Simulation summary

| compound | symmetry | theory | B0 [GPa] |
|---|---|---|---|
| ordered Mo1.5W0.5Pt3Au3 | I4mm | MACE-MPA-0 (machine-learned potential) | 188 |